Computed values

| Formula | Space group | Case | Theory | Result |
|---|---|---|---|---|
| Cs$_{2}$Cd$_{2}$OSe$_{2}$ | C2/m | - | HSE | mean atomic volume 30 Å3/atom |
| A-type yttrium sesquioxide | - | H substitutional on O (6-fold site), doped with 3.7% hydrogen | DFT-LDA | cell spin magnetic moment 0.926 μB; maximum atom-resolved spin moment 0.097 μB |